DFT results

tetragonal LaTiCu2Ga (I-4m2, tetragonal) was studied in HSE06 hybrid DFT, where its softest optical mode frequency at q = 0 (negative if unstable) equals 107.1 cm⁻¹.

Within rVV10, orthorhombic GeBr2 (P212121, orthorhombic) is found to have a softest optical mode frequency at q = 0 (negative if unstable) of 14.79 cm⁻¹.

tetragonal Ti2PdFeZn2In2 (P-4m2, tetragonal) was studied in r2SCAN meta-GGA (remark: doubtful), where its softest optical mode frequency at q = 0 (negative if unstable) equals 36.37 cm⁻¹.

Within DFT (PBEsol), hexagonal InGaBP3 (P63mc, hexagonal) ((0001) in-plane biaxial strain of -3%, no out-of-plane cell relaxation) is found to have a softest optical mode frequency at q = 0 (negative if unstable) of 33.86 cm⁻¹.

rhombohedral LaGaCO (R-3m, rhombohedral) was studied in DFT (PBEsol), where its softest optical mode frequency at q = 0 (negative if unstable) equals 75.85 cm⁻¹.

trigonal Al2In3Ga3N8 (P3m1, trigonal) was studied in r2SCAN meta-GGA, where its softest optical mode frequency at q = 0 (negative if unstable) equals 47.12 cm⁻¹.

fluorite-type PtAl2 (Fm-3m, cubic) (-3.6% strain applied along the [001] axis) was studied in DFT (PBEsol), where its softest optical mode frequency at q = 0 (negative if unstable) equals 239.6 cm⁻¹.

Within DFT (PBEsol), In6N3PAs2 (P31m) is found to have a softest optical mode frequency at q = 0 (negative if unstable) of 50.26 cm⁻¹.

Within DFT (PBEsol), Co2SbAsTe2 (P21) is found to have a softest optical mode frequency at q = 0 (negative if unstable) of 93.25 cm⁻¹.

cubic NbAlCo4 (F-43m, cubic) was studied in r2SCAN meta-GGA, where its softest optical mode frequency at q = 0 (negative if unstable) equals 26.33 cm⁻¹.

Within PET-MAD-S 1.6 (machine-learned potential), NaIr2 (Fd-3m) is found to have a softest optical mode frequency at q = 0 (negative if unstable) of -73.23 cm⁻¹.

rhombohedral TlHF2 (R-3m, rhombohedral) (-0.5% strain applied along the [0001] axis) was studied in DFT (PBEsol), where its softest optical mode frequency at q = 0 (negative if unstable) equals 76.19 cm⁻¹, its direction-averaged optical dielectric constant equals 2.464, its directionally averaged long-wavelength refractive index equals 1.570 and its extraordinary minus ordinary refractive index equals -0.032.